Simulation summary

When the gas-phase dissociative ionization e⁻ + CoH(iPr-amd) → CoH + iPr-amd⁺ (rearranged) + 2 e⁻ (iPr-amd: N,N'-diisopropylacetamidinato) is calculated with B2GP-PLYP-D3(BJ)//ωB97X-D3(BJ) (remark: not checked against measurements; spin-contaminated; an electronic state is unsure), the 0 K thermochemical limit for the reaction is 9.62 eV. We ran DD-PBE0 on HSE06 geometries on Cl replacing O next to Si replacing Al (ClO–SiAl) in alpha-alumina (R3̄c, no. 167) (charge +1, spin 1/2, about C1 symmetry, nucleus: O with 3 Al at 1.80 to 1.94 Å, 2.42 Å from the atom with the most spin) (remark: this charge is never the stable one) and found that its isotropic part of the ¹⁷O hyperfine tensor is -72.4 MHz, its ¹⁷O anisotropic hfi parameter (A∥ − a)/2 is -11.1 MHz, its quadrupolar coupling constant χ of oxygen-17 is 2.44 MHz and its spin density integrated over the atom's Voronoi cell is 0.082 electrons.